compound; symmetry; system; theory; e²qQ/h for ⁶⁹Ga [MHz]; integrated spin magnetization in the atom's Voronoi volume [electrons]
wurtzite GaN; P63mc; Li on Ga's site next to Sn on Ga's site, charge 0, spin 1/2, about C1 symmetry, nucleus: Ga with 4 N at 1.93 to 1.95 Å, 1.94 Å from the atom with the most spin; PBEsol on HSE06 geometries; 9.55; -0.001